r2SCAN+D4 run on Si2Te [Cmcm, #63], face: (1 0 0) finished: average surface energy of the equilibrium crystal shape = 0.29 J m-2, Wulff area fraction of the main facet family = 73 %, equilibrium crystal shape (ECS) flatness = 4.35, Wulff shape elongation = 1.28, sphericity (Wulff construction) = 0.61, E_form (5 nm NP) = 0.091 eV per atom
r2SCAN run on Fe4Ni5Zn [C2/m, #12] finished: average surface energy of the equilibrium crystal shape = 2.21 J m-2, equilibrium crystal shape (ECS) flatness = 1.02, Wulff shape elongation = 1.01, sphericity (Wulff construction) = 0.94, E_form (5 nm NP) = 0.098 eV per atom
r2SCAN run on Nb5In2 [I4/mmm] finished: average surface energy of the equilibrium crystal shape = 1.93 J m-2, Wulff area fraction of the main facet family = 24 %, equilibrium crystal shape (ECS) flatness = 1.13, Wulff shape elongation = 1, sphericity (Wulff construction) = 0.95, E_form (5 nm NP) = 0.222 eV per atom
r2SCAN+rVV10 run on NiZnGa [P4/nmm, #129] finished: average surface energy of the equilibrium crystal shape = 1.28 J m-2, Wulff area fraction of the main facet family = 43 %, equilibrium crystal shape (ECS) flatness = 1.038, Wulff shape elongation = 1, sphericity (Wulff construction) = 0.90, E_form (5 nm NP) = -0.070 eV per atom
PBEsol run on Zr4CuO2 [Cmcm] finished: average surface energy of the equilibrium crystal shape = 1.82 J m-2, Wulff area fraction of the main facet family = 21 %, equilibrium crystal shape (ECS) flatness = 1.034, Wulff shape elongation = 1, sphericity (Wulff construction) = 0.95, E_form (5 nm NP) = -1.452 eV per atom
r2SCAN run on Ga4SnO7 [Pmn21, #31] (remark: with most of the surface rearranged) finished: average surface energy of the equilibrium crystal shape = 0.86 J m-2
r2SCAN run on Zr2Ru5Si3 [R-3m] finished: average surface energy of the equilibrium crystal shape = 2.09 J m-2, Wulff area fraction of the main facet family = 42 %, equilibrium crystal shape (ECS) flatness = 1.038, Wulff shape elongation = 1, sphericity (Wulff construction) = 0.93, E_form (5 nm NP) = -0.512 eV per atom
PBEsol run on Zr4CN3 [R-3m, #166] finished: average surface energy of the equilibrium crystal shape = 1.669 J m-2, Wulff area fraction of the main facet family = 99 %, equilibrium crystal shape (ECS) flatness = 1, Wulff shape elongation = 1, sphericity (Wulff construction) = 0.81, E_form (5 nm NP) = -1.513 eV per atom
r2SCAN run on Ti3NiZn2 [P4/mmm, #123] finished: average surface energy of the equilibrium crystal shape = 1.89 J m-2, Wulff area fraction of the main facet family = 39.9 %, equilibrium crystal shape (ECS) flatness = 1.08, Wulff shape elongation = 1, sphericity (Wulff construction) = 0.96, E_form (5 nm NP) = -0.051 eV per atom
r2SCAN run on palmierite-type Sr3V2O8, face: (0 0 1) finished: average surface energy of the equilibrium crystal shape = 0.74 J m-2, Wulff area fraction of the main facet family = 42 %, equilibrium crystal shape (ECS) flatness = 1.005, Wulff shape elongation = 1, sphericity (Wulff construction) = 0.95, E_form (5 nm NP) = -3.044 eV per atom
r2SCAN+rVV10 run on La8P4S3 [R-3m, #166] finished: average surface energy of the equilibrium crystal shape = 0.83 J m-2, Wulff area fraction of the main facet family = 98 %, equilibrium crystal shape (ECS) flatness = 1.016, Wulff shape elongation = 1, sphericity (Wulff construction) = 0.81, E_form (5 nm NP) = -1.765 eV per atom
PBEsol run on Fe3Co4Si [I4/mmm, #139] finished: average surface energy of the equilibrium crystal shape = 2.586 J m-2, equilibrium crystal shape (ECS) flatness = 1.01, Wulff shape elongation = 1, sphericity (Wulff construction) = 0.94, E_form (5 nm NP) = 0.024 eV per atom